formula & symmetry & theory & splitting of the top two valence bands [eV] \\
\hline
K$_3$InO$_3$ & P$\bar{1}$ & r2SCAN meta-GGA & 0.00 \\
C$_8$H$_{15}$NO$_2$ & P$\bar{1}$ & r2SCAN+rVV10 & 0.00 \\
K$_3$Nd$_2$SbTe$_6$ & C2/m & r2SCAN+rVV10 & 0.07 \\
MoTeSe & R3m & r2SCAN+rVV10 & 1.25 \\
TlCdClF2 & P4mm & r2SCAN+rVV10 & 1.19 \\
Rb$_3$TaPo$_3$Se & R3m & r2SCAN+rVV10 & 0.32 \\
Li$_3$Ca$_2$NbO$_6$ & C2/m & r2SCAN meta-GGA & 0.02 \\
CsKPbBr$_4$ & I4mm & r2SCAN+rVV10 & 1.06 \\
Ca$_3$Si$_2$O$_6$(OH)$_2$·2H$_2$O & Cc & r2SCAN meta-GGA & 0.00 \\
C$_2$H$_{12}$FN$_6$O$_3$P & Cm & r2SCAN+rVV10 & 0.09 \\
silicon ditelluride & Ibam & r2SCAN+rVV10 & 0.34 \\
Ba$_2$Mg$_2$B$_2$TeO$_{10}$ & Cmce & r2SCAN meta-GGA & 0.00 \\